Calculated properties

cooperite (platinum(II) sulfide); DFT-PBE; lowest zone-center optical phonon frequency (negative if imaginary): 104.2 cm⁻¹